* orthorhombic ordered WS1.5Te0.5 in Imm2, orthorhombic, +0.5% uniaxial strain along [100]: rev-vdW-DF2 atomic volume 20.4 Å3/atom